Calculated properties

Calculations on Mo₃Co₂BeC (space group Fd3̄m) with r²SCAN yield a largest atomic moment of 1.74 μB, a magnetisation of 0.00 T, a size of the spin polarisation at Fermi level of 0.00 % and a lead of parallel spins over the best other order of -18 meV per magnetic atom.